Simulation summary

## Be<sub>3</sub>WN<sub>4</sub> in No. 121
DFT-HSE06 results
calculated minimum direct band gap: 4.59 eV
ρ: 6.26 g cm⁻³
decomposition energy (negative if stable): 63 meV per atom

## Si<sub>3</sub>B<sub>2</sub>N<sub>6</sub> in No. 217, neutral vacancy on the N sublattice, N-rich chemical potentials
DFT-r2SCAN results
formation enthalpy: 4.6 eV

## HfTaB<sub>4</sub> in No. 71
DFT-r2SCAN results
volume: 9 A^3/atom

## Hf<sub>7</sub>TeO<sub>16</sub> in No. 7
DFT-r2SCAN results
volume: 12 A^3/atom

## ReBeCN in No. 186
DFT-r2SCAN results
G: 194 GPa
modulus of elasticity: 479 GPa

## MgRhIn<sub>2</sub>(311) slab in No. 225
r2SCAN+rVV10 results
surface energy per unit area: 0.5 J/m²

## BiBS<sub>3</sub> in No. 148
r2SCAN+rVV10 results
bulk modulus: 31 GPa

## Fe9Ge2As in P63/mmc
DFT-r2SCAN results
formation energy from the elements: 0.0 eV per atom

## Al<sub>3</sub>SbTe<sub>6</sub> in No. 163, Br substituting for Te
the study of a defect in HSE06 (with r2SCAN+rVV10's lattice and size correction) results
HSE06 bromine donor ionization energy: 1.07 eV
E<sub>A</sub> − E<sub>VBM</sub> of the defect (HSE06): 1.18 eV
deepest defect level from the nearest band edge (HSE06): 1.07 eV

## CsCuHfTeS<sub>2</sub> in No. 63
r2SCAN+rVV10 results
formation energy from the elements: -1.3 eV per atom

## Y<sub>2</sub>ThO<sub>4</sub>ClF in No. 164
r2SCAN+rVV10 results
bulk modulus: 78 GPa

## Ta<sub>3</sub>NbC<sub>3</sub>P<sub>2</sub> in No. 10
DFT-r2SCAN results
ρ: 10.45 g cm⁻³
decomposition energy (negative if stable): 151 meV per atom
cohesive energy: 7.26 eV per atom
density of states at the Fermi level: 0.24 per eV per atom